Zr2TiIr9 [P4/mmm] / r²SCAN / ε″ (interband, 0.5 eV): 55 / ε″ (interband, 0.75 eV): 32 / ε″ (interband, 1 eV): 33 / ε″ (interband, 1.25 eV): 43 / ε″ (interband, 1.5 eV): 24 / ε″ (interband, 2 eV): 21
La3PtIn [C2/m] / r²SCAN / bulk elastic modulus: 37 GPa